When a neutral scandium vacancy defect in intermetallic Sc₂ZrIr₉ in P4/mmm (24-atom cell) is calculated with r2SCAN, the density of states within about 0.4 eV of the Fermi level is 0.818 states/eV per atom. When a neutral boron vacancy defect in hafnium zirconium boride HfZr₂B₆ in P3̄1m (27-atom cell) is calculated with HISS, the density of states within about 0.4 eV of the Fermi level is 0.147 states/eV per atom. When the barium zinc germanide Ba₃Zn₂Ge₂ in Immm is calculated with r2SCAN+SOC, the density of states within about 0.4 eV of the Fermi level is 0.522 states/eV per atom. When C substituting for N in MgSc2InN in P4/mmm (1 in 8) is calculated with PBEsol, the density of states within about 0.4 eV of the Fermi level is 0.338 states/eV per atom. We ran r2SCAN on Pd substituting for Mn in Heusler Co2MnGa in Fm-3m (1 in 8) and found that its density of states within about 0.4 eV of the Fermi level is 0.823 states/eV per atom, its spin polarisation near the Fermi level is -10.29 % and its largest spin moment on one atom is 3.056 μB. We ran HSE06 on Ta₅NbAs₃P₃ in P3m1 and found that its density of states within about 0.4 eV of the Fermi level is 0.129 states/eV per atom. When intermetallic Sc₂AgAl₂ in P4/mbm is calculated with mBEEF, the density of states within about 0.4 eV of the Fermi level is 0.650 states/eV per atom. We ran PBEsol on iodine substituting for tellurium in yttrium bismuth telluride Y₂BiTe in R3̄m (1 in 7) and found that its density of states within about 0.4 eV of the Fermi level is 0.454 states/eV per atom. When Hf₃SnSe₆Te₂ in Cm is calculated with BEEF-vdW, the density of states within about 0.4 eV of the Fermi level is 0.207 states/eV per atom. When Sc6Ge2N in Fm-3m is calculated with PBEsol, the density of states within about 0.4 eV of the Fermi level is 0.994 states/eV per atom. We ran rVV10 on Pt substituting for Se (site 1 of 3) in HfSe3 in P21/m (1 in 24) and found that its density of states within about 0.4 eV of the Fermi level is 0.148 states/eV per atom. When Sc₃HfC₂S₂ in P3m1 is calculated with HSEsol, the density of states within about 0.4 eV of the Fermi level is 0.217 states/eV per atom. We ran AM05 on BaSrZrTaO₆ in F4̄3m and found that its density of states within about 0.4 eV of the Fermi level is 0.188 states/eV per atom. When a neutral ruthenium-on-arsenic antisite defect in cesium ruthenium arsenide CsRu₂As₂ in I4/mmm (25-atom cell) is calculated with r2SCAN+rVV10, the density of states within about 0.4 eV of the Fermi level is 0.622 states/eV per atom. When antimony substituting for arsenic (4-fold site) in lanthanum manganese iridium arsenide La₂MnIr₄As₃ in C222 (1 in 9) is calculated with r2SCAN (remark: not the ground state), the density of states within about 0.4 eV of the Fermi level is 0.475 states/eV per atom, the spin polarisation near the Fermi level is -14.15 %, the net spin moment of the cell is 12.26 μB and the largest spin moment on one atom is 3.916 μB. When a neutral silicon-on-carbon antisite defect in Zr₄C₂SiSn in P6̄m2 (32-atom cell) is calculated with PBEsol, the density of states within about 0.4 eV of the Fermi level is 0.356 states/eV per atom.